RhPdCuGe in F-43m / r2SCAN / per-atom electron population of the occupied Ge(4s) states: 1.4 / centroid of the occupied Ge 4s PDOS (E_F = 0): -10.07 eV / per-atom electron population of the occupied Ge(4p) states: 2.8 / centroid of the occupied Ge 4p PDOS (E_F = 0): -4.88 eV
NiSbF5 in P-1, #2 / r2SCAN+U / per-atom electron population of the occupied Ni(3d) states: 8.1 / band center ε_3d − E_VBM of occupied Ni states: -1.98 eV / per-atom electron population of the occupied Sb(5s) states: 1.7 / band center ε_5s − E_VBM of occupied Sb states: -5.26 eV / per-atom electron population of the occupied Sb(5p) states: 1.1 / band center ε_5p − E_VBM of occupied Sb states: -3.93 eV
C13H6CrO5 in P-1, #2 / r2SCAN+rVV10 / per-atom electron population of the occupied Cr(3d) states: 5.2 / band center ε_3d − E_VBM of occupied Cr states: -1.31 eV / per-atom electron population of the occupied H(1s) states: 0.7 / band center ε_1s − E_VBM of occupied H states: -6.36 eV / per-atom electron population of the occupied C(2p) states: 2.5 / band center ε_2p − E_VBM of occupied C states: -5.60 eV
NiCuCsF5 in Imma, #74 / r2SCAN+U / per-atom electron population of the occupied Cs(5p) states: 6.0 / band center ε_5p − E_VBM of occupied Cs states: -5.51 eV / per-atom electron population of the occupied Cu(3d) states: 9.1 / band center ε_3d − E_VBM of occupied Cu states: -3.49 eV / per-atom electron population of the occupied Ni(3d) states: 8.1 / band center ε_3d − E_VBM of occupied Ni states: -1.66 eV
ZnPtMg6 in I4/mmm, #139 / r2SCAN / per-atom electron population of the occupied Pt(5d) states: 9.5 / centroid of the occupied Pt 5d PDOS (E_F = 0): -3.48 eV / per-atom electron population of the occupied Zn(3d) states: 10 / centroid of the occupied Zn 3d PDOS (E_F = 0): -7.84 eV
Sn3La5N in C2/m, #12 / r2SCAN / per-atom electron population of the occupied La(5d) states: 1.9 / centroid of the occupied La 5d PDOS (E_F = 0): -1.70 eV / per-atom electron population of the occupied La(4f) states: 0.2 / centroid of the occupied La 4f PDOS (E_F = 0): -1.25 eV / per-atom electron population of the occupied Sn(5s) states: 1.4 / centroid of the occupied Sn 5s PDOS (E_F = 0): -6.67 eV
Ti3V2Sb(PO4)6 in R3 / r2SCAN+U / per-atom electron population of the occupied Sb(5p) states: 1.3 / band center ε_5p − E_VBM of occupied Sb states: -6.67 eV / per-atom electron population of the occupied P(3p) states: 1.0 / band center ε_3p − E_VBM of occupied P states: -7.61 eV / per-atom electron population of the occupied O(2p) states: 5.0 / band center ε_2p − E_VBM of occupied O states: -5.38 eV
Pu2NaRbI8 in P2/m, #10 / r2SCAN+U / per-atom electron population of the occupied Rb(4p) states: 6.0 / band center ε_4p − E_VBM of occupied Rb states: -9.90 eV / per-atom electron population of the occupied Pu(6d) states: 1.9 / per-atom electron population of the occupied Pu(5f) states: 5.3 / band center ε_5f − E_VBM of occupied Pu states: -0.98 eV / per-atom electron population of the occupied I(5p) states: 5.3
Pb2(CO3)F2 in Pbcn / r2SCAN / per-atom electron population of the occupied Pb(6s) states: 1.9 / band center ε_6s − E_VBM of occupied Pb states: -5.19 eV / per-atom electron population of the occupied Pb(6p) states: 0.8 / band center ε_6p − E_VBM of occupied Pb states: -3.95 eV / per-atom electron population of the occupied C(2p) states: 1.4 / band center ε_2p − E_VBM of occupied C states: -5.99 eV
AlBa2AsSe5 in Pnma, #62 / r2SCAN+rVV10 / per-atom electron population of the occupied Ba(5p) states: 6.0 / band center ε_5p − E_VBM of occupied Ba states: -12.12 eV / per-atom electron population of the occupied Al(3p) states: 1.8 / per-atom electron population of the occupied As(4s) states: 1.8 / band center ε_4s − E_VBM of occupied As states: -9.82 eV / per-atom electron population of the occupied As(4p) states: 2.8
Cu4NiHf in F-43m, #216 / r2SCAN / per-atom electron population of the occupied Hf(5d) states: 3.3 / centroid of the occupied Hf 5d PDOS (E_F = 0): -2.66 eV / per-atom electron population of the occupied Ni(3d) states: 8.9 / centroid of the occupied Ni 3d PDOS (E_F = 0): -1.33 eV / per-atom electron population of the occupied Cu(3d) states: 9.7 / centroid of the occupied Cu 3d PDOS (E_F = 0): -3.38 eV
PbRaF6 in R-3, #148 / r2SCAN / per-atom electron population of the occupied Pb(6s) states: 0.8 / band center ε_6s − E_VBM of occupied Pb states: -5.49 eV / per-atom electron population of the occupied Pb(6p) states: 0.7 / band center ε_6p − E_VBM of occupied Pb states: -2.40 eV / per-atom electron population of the occupied F(2p) states: 5.6 / band center ε_2p − E_VBM of occupied F states: -0.96 eV
AlAg2Mg2 in C2/c, #15 / r2SCAN / per-atom electron population of the occupied Ag(4d) states: 9.8 / centroid of the occupied Ag 4d PDOS (E_F = 0): -5.52 eV / per-atom electron population of the occupied Al(3p) states: 3.3 / centroid of the occupied Al 3p PDOS (E_F = 0): -2.83 eV
AlPdNiLa in R3m, #160 / r2SCAN / per-atom electron population of the occupied Pd(4d) states: 9.3 / centroid of the occupied Pd 4d PDOS (E_F = 0): -3.76 eV / per-atom electron population of the occupied Al(3p) states: 2.2 / centroid of the occupied Al 3p PDOS (E_F = 0): -2.78 eV
PuTlRbSe3 in P21/m, #11 / r2SCAN+rVV10 / per-atom electron population of the occupied Rb(4p) states: 6.0 / band center ε_4p − E_VBM of occupied Rb states: -10.78 eV / per-atom electron population of the occupied Tl(6s) states: 1.8 / band center ε_6s − E_VBM of occupied Tl states: -4.00 eV / per-atom electron population of the occupied Tl(6p) states: 1.0 / per-atom electron population of the occupied Pu(6d) states: 2.3
In2SrBa2Sb4 in C2/m, #12 / r2SCAN+rVV10 / per-atom electron population of the occupied Ba(5p) states: 6.0 / centroid of the occupied Ba 5p PDOS (E_F = 0): -14.10 eV / per-atom electron population of the occupied In(5s) states: 1.2 / centroid of the occupied In 5s PDOS (E_F = 0): -6.19 eV / per-atom electron population of the occupied In(5p) states: 1.9 / per-atom electron population of the occupied Sb(5s) states: 1.7